PBEsol predicts that VTi3Si2Ge2 (Pmmm) has a volume of 14.5 Å^3/atom. HSEsol gives rhombohedral ordered SnCdS0.5Se1.5 (R3m) a volume of 23.5 Å^3/atom. r²SCAN+D3(BJ) predicts that orthorhombic Cu2HgZrSe2Te2 (Fmm2) (+1% biaxial strain in the (100) plane) has a volume of 27.0 Å^3/atom. PET-OMat-S (machine-learned potential) gives orthorhombic Hf2Mo2C3N (Pmmm) a volume of 11.4 Å^3/atom.